Computed values

According to r²SCAN+rVV10, the etch step (*N)2(*NH)SiF + HCl(g) → (*N)(*NH)SiClF + *NH (HCl breaking the Si-N back bond (to *N)) on amorphous Si<sub>3</sub>N<sub>4</sub> surface terminated with 4.3 NH<sub>2</sub> and 4.3 NH per nm² (reacting Si: initial d(Si-F) = 1.61 Å, d(Si-N) = 1.70, 1.78, 1.82 Å, 1.78 Å bond broken, 1.16 nm² supercell) (remark: not checked against measurements; a proton is already shared or passed in the adsorbed state; one patch of a glass that a learned potential made; one site of one small amorphous model; the surface is metastable, as it has a lower form) has a pre-reaction adsorption energy (negative = favorable) of -1.14 eV.